DFT results

Task: estimate the r2SCAN result for tetragonal Zr2CdZn2 [I4/mmm, #139].
Answer: ρ_calc 7.59 g/cc, formation energy with respect to competing phases 95 meV per atom, atomization energy per atom 3.28 eV/atom and density of states at the Fermi level 0.64 per eV per atom

Task: estimate the r2SCAN result for the monoclinic Mg3Ni7As4(20-1) surface [C2/m, #12] (without spin polarization).
Answer: surface energy σ 0.99 J/m2

Q: What does r2SCAN give for the orthorhombic TiRhAs(210) surface [Pnma, #62]?
A: The WF is 4.37 eV.

Q: What does r2SCAN give for cubic K2SiH6 [Fm-3m, #225]?
A: The volume per atom is 13.0 Å3/atom.

Q: What does r2SCAN give for orthorhombic Zr3Cr2Ga6 [Pmmn, #59]?
A: The volume per atom is 17.1 Å3/atom.

Q: What does r2SCAN give for tetragonal YCoC [P42/mmc, #131]?
A: The volume per atom is 15.3 Å3/atom.

Task: estimate the r2SCAN result for ThMg2Si2 [P4/mmm].
Answer: modulus of elasticity in shear 60 GPa and modulus of elasticity in tension 146 GPa

Q: What does r²SCAN+U give for Ni18MnO20 [I4/mmm]?
A: The maximum local moment m_max is 2.66 μ_B, the net magnetization is 0.10 T and the energy gain of the FM state over the most stable alternative spin configuration is -99 meV per magnetic atom.